{"compound": "NiAgAl3", "space_group": "P3m1, #156", "system": "(0001) in-plane biaxial strain of +2.4%", "method": "LDA", "theoretical band gap [eV]": 0.0}